DFT results

| Compound | Space group | Theory | Theoretical band gap [eV] |
|---|---|---|---|
| trigonal Ta₂ReMoSe₈ | P3m1, #156 | PBE+D3(BJ) | 0.00 |